With r²SCAN+rVV10, we obtain for rhombohedral Ca<sub>2</sub>HfSnN<sub>4</sub> (R-3m, no. 166) a formation energy per atom of -1.29 eV per atom.